Calculated properties

Crystal & System & Method & Remark & Result \\
\hline
the gas-phase reaction As(OEt)3 + NH3 → As(NH2)(OEt)2 + EtOH & - & transition-state theory on r2SCAN-D4//PBE0-D3(BJ) & not checked against measurements; the barrier from the reactants' complex may be much higher & common logarithm of the pseudo-unimolecular rate constant in s⁻¹ at 200 °C with the co-reactant at 100 Pa -6.9; common logarithm of the pseudo-unimolecular rate constant in s⁻¹ at 300 °C with the co-reactant at 100 Pa -5.4; common logarithm of the pseudo-unimolecular rate constant in s⁻¹ at 400 °C with the co-reactant at 100 Pa -4.3 \\
reaction [Fe(C₆H₆O₇)(H₂O)₄]⁺ ⇌ [Fe(C₆H₅O₇)(H₂O)₃] + H₂O + H⁺ in aqueous solution & ligand, in any protonation state: citrate & ωB97M-V/SMD//B3LYP-D4 with 12 explicit outer waters & this method missed its lab check; the method's mean absolute error on like measurements is 1.6 log units & −log K_a at 25 °C 2.6; ΔG°_rxn(25 °C) 14.6 kJ mol⁻¹ \\
amorphous SiO₂ slab with 4.1 Si-bound CH₃ groups per nm² of surface & etch step (*O)3Si(CH3) + H2O(g) → (*O)3Si(OH) + CH4(g) (H2O replacing CH3), at the Si that starts bonded to O at 1.62, O at 1.64, O at 1.67 and C at 1.85 Å, whose 1.85 Å bond breaks, 1.45 nm² cell & HSE06-D3(BJ)//r2SCAN+rVV10 with a CCSD(T) cluster correction & not checked against measurements; one patch of a glass that a learned potential made; one site of one small amorphous model & energy of adsorption before reaction (negative = favourable) -0.33 eV \\
a-InGaZnO₄ cooled at a rate of 270 × 10¹² K/s & O atom (bonded to 1 In, 1 Ga and 1 Zn; 3.97 Å from the defect) at an O vacancy (charge +2; the missing O was bonded to 1 In, 1 Ga and 1 Zn; nearest metals Zn at 1.7 Å, In at 2.1 Å, Ga at 2.9 Å, Zn at 3.2 Å and Zn at 3.5 Å) & HSE06 on r2SCAN geometries & such values missed their lab check; a learned potential made the glass; includes a lasting rearrangement of the glass & oxygen-17 quadrupolar coupling C_Q 5.36 MHz \\